gaseous VH⁻, quartet, anion of: vanadium monohydride by ωB97X-D3(BJ) -> Hirshfeld charge on the V atom -0.72 e, Hirshfeld charge on the H atom -0.28 e, Hirshfeld spin population on the V atom 3.01, Hirshfeld spin population on the H atom -0.01
gaseous VCl4⁺, singlet, cation of: vanadium tetrachloride by ωB97X-D3(BJ) -> Hirshfeld charge on the V atom 0.45 e, Hirshfeld charge on each Cl atom 0.14 e
gaseous VO2Cl⁻, doublet, anion of: chlorodioxovanadium by ωB97X-D3(BJ) -> Hirshfeld charge on the V atom 0.34 e, Hirshfeld charge on each O atom -0.49 e, Hirshfeld charge on the Cl atom -0.36 e, Hirshfeld spin population on the V atom 1.03, Hirshfeld spin population on each O atom -0.02, Hirshfeld spin population on the Cl atom 0.01
gaseous V(OiPr)2⁺, triplet, cation of: diisopropoxovanadium by ωB97X-D3(BJ) -> Hirshfeld charge on the V atom 0.92 e, Hirshfeld charge on each isopropoxo ligand 0.04 e, Hirshfeld spin population on the V atom 2.11, Hirshfeld spin population on each isopropoxo ligand -0.05
gaseous VCp⁺, quartet, cation of: (cyclopentadienyl)vanadium by ωB97X-D3(BJ) -> Hirshfeld charge on the V atom 0.77 e, Hirshfeld charge on the cyclopentadienyl ligand 0.23 e, Hirshfeld spin population on the V atom 2.87, Hirshfeld spin population on the cyclopentadienyl ligand 0.14
gaseous V(O)H, name: hydridooxovanadium by ωB97X-D3(BJ) -> Hirshfeld charge on the V atom 0.56 e, Hirshfeld charge on the O atom -0.38 e, Hirshfeld charge on the H atom -0.19 e, Hirshfeld spin population on the V atom 2.14, Hirshfeld spin population on the O atom -0.14, Hirshfeld spin population on the H atom 0.00
gaseous VOF, name: fluorooxovanadium by ωB97X-D3(BJ) -> Hirshfeld charge on the V atom 0.74 e, Hirshfeld charge on the O atom -0.41 e, Hirshfeld charge on the F atom -0.34 e, Hirshfeld spin population on the V atom 2.12, Hirshfeld spin population on the O atom -0.14, Hirshfeld spin population on the F atom 0.01
gaseous V(NH2)2⁻, quintet, anion of: diamidovanadium by ωB97X-D3(BJ) (remark: a ground state's spin is unsure; the ion may have a lower form) -> Hirshfeld charge on the V atom -0.22 e, Hirshfeld charge on each amido ligand -0.39 e, Hirshfeld spin population on the V atom 3.82, Hirshfeld spin population on each amido ligand 0.09
gaseous VO(OH)⁻, quartet, anion of: hydroxooxovanadium by ωB97X-D3(BJ) -> Hirshfeld charge on the V atom -0.08 e, Hirshfeld charge on the lone O on the central V -0.56 e, Hirshfeld charge on the hydroxo ligand -0.35 e, Hirshfeld spin population on the V atom 3.04, Hirshfeld spin population on the lone O on the central V -0.08, Hirshfeld spin population on the hydroxo ligand 0.03